First-principles data

DD-PBE0 on HSE06 geometries run on monoclinic ZrO2 (P21/c), Ni on Zr's site, charge +1, spin 1/2, about C1 symmetry, nucleus: Zr with 7 O at 2.03 to 2.47 Å, 2.47 Å from the atom with the most spin (remark: hardly checked against measurements for such a metal; a lower, rearranged state exists; the isotropic part lacks core polarization) finished: anisotropic component (A∥ − A_iso)/2 of the ⁹¹Zr hyperfine tensor = 0.33 MHz
r²SCAN run on amorphous ternary oxide containing gallium and zinc in a mole ratio of 5 to 1, Ga atom (with a share of the trapped electrons; neighbours O at 1.85, 1.89 and 2.01 Å; nearest metal Ga at 2.41 Å; 2.44 Å from the defect) at interstitial H (charge -1; as a hydroxyl; nearest metals Ga at 2.4 Å, Ga at 2.5 Å, Ga at 2.6 Å, Ga at 3.1 Å and Ga at 3.2 Å) (remark: not checked against measurements; a learned potential made the glass; metals trap two of the electrons; includes a lasting rearrangement of the glass; without the cell's charged background, about 0.2 eV higher per unit of positive charge; with the core hole its sign may differ) finished: Ga 1s BE shift (initial state only) vs. mean Ga BE of the defect-free film = 0.08 eV, initial-state Ga 1s core-level binding energy shift relative to the same atom in the defect-free structure = -0.28 eV
r²SCAN run on amorphous 2:1:3 indium-gallium-zinc oxide, In atom (bonded to 5 O; 3.75 Å from the defect) at an O vacancy with one H 3.6 Å away (charge -1; as H on metal; the missing O was bonded to 1 In, 2 Ga and 1 Zn; the metals nearest to the vacant site are Ga at 1.3 Å, In at 1.7 Å, Zn at 2.7 Å, Ga at 3.1 Å and Zn at 3.3 Å) (remark: not checked against measurements; a learned potential made the glass; metals trap two of the electrons, and in HSE06 such forms are almost never as stable as charge +1; without the cell's charged background, about 0.2 eV higher per unit of positive charge; with the core hole its sign may differ) finished: In 1s BE shift (initial state only) vs. mean In BE of the defect-free film = -0.08 eV, initial-state In 1s core-level binding energy shift relative to the same atom in the defect-free structure = -0.39 eV
scalar-relativistic CCSD(T) run on isolated neutral Os–Hg diatomic system, pair energy minus the sum of the isolated-atom energies, lowest state found (remark: not checked against measurements) finished: interaction energy ΔE_int at 0.45 Å = 7975.0 eV, interaction energy ΔE_int at 1 Å = 342.6 eV, interaction energy ΔE_int at 1.1 Å = 216.7 eV
r²SCAN ΔSCF on r²SCAN+rVV10 geometries run on Ru(0001)-(1×1)-H with H in all fcc hollows, O atom (in a molecule with no bond to the surface; bonded to C and Al) of intact adsorbed AlMe2(OiPr), θ = 0.99 nm⁻² (remark: its lab check passed, but had no case like this; at best metastable, as a reacted form is lower) finished: O 1s binding energy (referenced to the Fermi level, calibrated to one measured line) = 530.37 eV
GGA-PBEsol run on polar orthorhombic (Pca21) Hf0.5Zr0.5O2 with Sr on 3.12% of the cation sites and compensating vacancies on 1.56% of the O sites, coherent with the (111) plane of the polar phase at +1% biaxial strain, in its own most stable orientation, one SQS supercell (Zr16Hf15SrO63) (remark: not checked against measurements) finished: shortest edge length of the pseudo-cubic unit cell = 5.063 Å, middle pseudocubic lattice parameter = 5.095 Å, longest pseudocubic axis = 5.273 Å
HSE06 run on V_As+Cl near the interface of Al2O3 and As-terminated In0.5Ga0.5As(001), depth 1.1 Å in the In0.5Ga0.5As, upper As-terminated (001) face against Al2O3, interface 1 (remark: one site in one model; its depth differs with its charge) finished: total spin magnetic moment (q = 0) = 0.00 Bohr magnetons, shortest interatomic distance from the Cl atom to a bonded neighbour, Al, charge state 0 = 2.122 Å, Q(Cl) from IAO analysis, charge state 0 = -0.29 e
PBEsol on HSE06 geometries run on HfZrO4 (Pc), Sc on Hf's site, polar orthorhombic phase, Hf and Zr in alternate (001) planes, charge +1, spin 1, about C1 symmetry, nucleus: Sc with 7 O at 2.08 to 2.25 Å, part of the defect, 2.15 Å from the atom with the most spin (remark: transition-metal guests' couplings missed their lab check; a lower, rearranged state exists) finished: ⁴⁵Sc isotropic hfc constant = -8.74 MHz, ⁴⁵Sc dipolar hyperfine coupling constant T (A_∥ = a_iso + 2T) = 0.37 MHz
r²SCAN-D4//rev-vdW-DF2 run on solid Fe(C17H29)(C13H19) (C17H29 has SMILES CC(C)(C)c1cc(C(C)(C)C)[c-](C(C)(C)C)c1, C13H19 has SMILES C=C(C)[CH-]C1=CCC2CC1C2(C)C), molecular solid, space group P212121, 4 formula units in the primitive cell (remark: the same calculation in rev-vdW-DF2 missed its lab check on differences between like compounds) finished: vibrationless sublimation energy Δ_subE at 0 K = 118.6 kJ/mol, enthalpy of sublimation at 298 K, estimated as the static sublimation energy minus 2RT = 113.6 kJ/mol, D4 London dispersion contribution to the sublimation energy (no vibrations) = 92.2 kJ/mol
PBEsol ΔSCF on r²SCAN+rVV10 geometries run on aminated (001)-oriented monoclinic HfO2 with surface densities of 3.8 nm⁻² for bridging NH2 and 3.8 nm⁻² for bridging OH, surface Hf atom (bonded to 5 O and N, and to N of the adsorbate; 1.2 Å below the adsorbate-free surface's top heavy atom) beside intact adsorbed pyridine, θ = 0.95 nm⁻² (remark: its lab check passed, but had no case like this; the surface is metastable, as it has a lower form; its calibration, in a metal, may not carry over; less sure for a transition metal in a compound) finished: Hf 4f7/2 binding energy (referenced to the vacuum level of the adsorbate-free surface, calibrated to one measured line) = 20.29 eV
transition-state theory on r²SCAN+rVV10 with PBEsol's prefactor run on isolated Mo adatom on 2 ML of pseudomorphic Ti on Ta(110) (remark: not checked against measurements; the added element's arrangement is assumed; only a scale, as the barrier is under 3 kT) finished: per-path rate constant for hopping in the lowest-barrier direction at 400 °C = 3.2e+11 s⁻¹
rev-vdW-DF2 run on reaction of adsorbed Al(CH3)2 with adsorbed ZrCl4 to adsorbed Al(CH3)2Cl and adsorbed ZrCl3 on Al-terminated D0₂₃-ZrAl3(110) (remark: this method missed its lab check) finished: E_a relative to separately adsorbed reactants = 0.84 eV
RPBE//rev-vdW-DF2 run on HCl dissociation (HCl* → Cl* + H*) on CoSi2(111), Si terminated, at a Cl precoverage of 9.9 per nm², periodic surface cell of 1.12 square nanometres (remark: the layer has a lower arrangement that the search missed; the surface itself rearranges; counts from the reactant's rearranged layer; may include a further rebuilding of the surface) finished: E_TS − E(gas-phase reactant) = 1.72 eV, transition-state energy relative to that on the clean surface, both referenced to the gas phase = 1.35 eV
ωB97X-D3(BJ) run on the gas-phase protolysis Sn(CH3)Cl3 + HCl → SnCl4 + CH4 finished: Sn-Cl distance (new bond, first product) = 2.27 Å, MBO of the newly formed Sn–Cl bond in product 1 = 1.04, Hirshfeld charge of Sn in the first product = 0.56 e, length of the newly formed H–C bond in the second product = 1.10 Å, Mayer bond order of the second product's new hydrogen–carbon bond = 1.00
LAK with a full core hole on r²SCAN geometries run on amorphous 2:1:2 indium-gallium-zinc oxide, hydroxyl's O at interstitial H (charge +1) (remark: such values missed their lab check; a learned potential made the glass; some sites aren't minima in HSE06; some sites include a lasting rearrangement of the glass) finished: 1σ spread of the O K-edge absorption centroid over 28 sites = 0.30 eV, E_centroid (O K-edge XAS, 528–548 eV, 1 eV broadening, calibrated to expt. ZnO peak, avg. of the 4 sites bonded to 2 In) = 539.18 eV, mean O K-edge absorption centroid energy of the 3 O atoms bonded to 2 In and 1 Ga (window 528–548 eV, broadening 1 eV, energy scale calibrated to the measured peak of ZnO) = 539.79 eV, mean O K-edge absorption centroid energy of the 6 O atoms bonded to 2 In and 1 Zn (window 528–548 eV, broadening 1 eV, energy scale calibrated to the measured peak of ZnO) = 539.35 eV, mean O K-edge absorption centroid energy of the 4 O atoms bonded to 1 In and 1 Zn (window 528–548 eV, broadening 1 eV, energy scale calibrated to the measured peak of ZnO) = 539.42 eV, mean O K-edge absorption centroid energy of the 4 O atoms bonded to 1 In and 2 Zn (window 528–548 eV, broadening 1 eV, energy scale calibrated to the measured peak of ZnO) = 539.18 eV
HSE06 on r²SCAN geometries run on amorphous 3:2:1 indium-gallium-zinc oxide, Ga atom (bonded to 4 O; 2.92 Å from the defect) at interstitial H (charge -1; as H on metal; nearest metals Ga at 1.6 Å, Zn at 1.8 Å, Ga at 2.9 Å, Ga at 3.2 Å and In at 3.4 Å) (remark: such values missed their lab check; a learned potential made the glass; usually not the lowest form at this charge) finished: ⁷¹Ga C_Q = 13.0 MHz
PBE0-D3(BJ) on r²SCAN+rVV10 geometries run on amorphous ZrSiO4 network, one H2O molecule, guest in the most stable position of one cell, its centre 1.96 Å from the nearest atom of the empty glass, nearest guest–host pair H–O at 1.60 Å (remark: not checked against measurements; a learned potential made the glass; bonds of the glass change; for the intact gas, which may also react with the glass) finished: solution energy (relative to the free gas, negative if bound) = -1.28 eV
r²SCAN+rVV10 run on α-cristobalite SiO2(101) with 4.9 single silanols per nm², reaction O-W(NtBu)2(NMe2)* + NH3 → O-W(NtBu)(NH2)(NHtBu)(NMe2)* (addition across a double bond; following O-H* + W(NtBu)2(NMe2)2 → O-W(NtBu)2(NMe2)* + HNMe2; the grafted W is bonded to one O of the surface), 1.63 nm² cell (remark: not checked against measurements) finished: E_TS relative to the separated reactants = 0.84 eV, reverse activation barrier E_a,r = 0.71 eV
rev-vdW-DF2 run on AlN(10-10) slab with a single H adsorbed on every top-layer N and a single NH2 on every top-layer Al, band of the antisymmetric Hf-N stretch of NH2 bonded to Hf (2 modes per cell) at the reacting site before the step N-H* + N-Hf(NH2)3* → (N)2Hf(NH2)2* + NH3 (earlier: HfCl4 binds at N-H and loses Cl as HCl, then NH3 replaces the grafted group's Cl with NH2, releasing HCl (three times)), slab model with a cell area of 0.9 nm² (remark: less sure, as it couples to atoms that were held) finished: intensity-weighted centroid of the harmonic frequencies = 526 cm^-1
optB88-vdW//rev-vdW-DF2 run on reaction AlH2(iPr-amd)* → AlH(iPr-amd)* + H* on Al/Cu-terminated θ-CuAl2(101), iPr-amd: N,N'-diisopropylacetamidinate (remark: this method puts whole depositions too far uphill) finished: energy of reaction with all species adsorbed separately = -0.33 eV
r²SCAN+rVV10 run on initially clean In0.5Ga0.5As(110) after adsorption of 5.5 Cl atoms per nm², reaction Cl(g) → Cl(surface), in-plane supercell area: 1.46 nm2 (remark: this method missed its lab check on metals; a rebuilt layer, which a real surface needn't reach; the alloy is an ordered stand-in) finished: average reaction energy from zero to this coverage = -3.27 eV
PBEsol on HSE06 geometries run on C (Fd-3m), Be on C's site, charge 0, spin 1, about Cs symmetry, nucleus: C with 4 C at 1.54 Å, 4.45 Å from the atom with the most spin, mean of 2 alike finished: ¹³C Fermi contact term a = 3.35 MHz, ¹³C anisotropic hyperfine parameter b (A∥ = a + 2b) = 1.31 MHz, local spin population from Voronoi analysis = 0.019 electrons
BEEF-vdW on rev-vdW-DF2 geometries run on unmodified tungsten (110), ordered monolayer of the carboxylic acid C12H22O2 (R-COOH → RCOO* + ½ H2, R = undec-10-enyl) (remark: this kind of calculation missed its lab check; at one density or more, a carboxylate has bent over, and binds through its carbon too) finished: energetically most favorable coverage on a per-molecule basis (out of 3.54, 4.04 and 4.72) = 4.04 molecules/nm²
RPBE//rev-vdW-DF2 run on reaction HI* → H* + I* on Rh(111) precovered with 1.9 (Cp) per nm², periodic surface cell of 1.57 square nanometres (remark: the saddle is mainly another motion than the bond's breaking; the reactant is unbound in this method, so this means little) finished: transition-state energy relative to the adsorbed reactant = 0.05 eV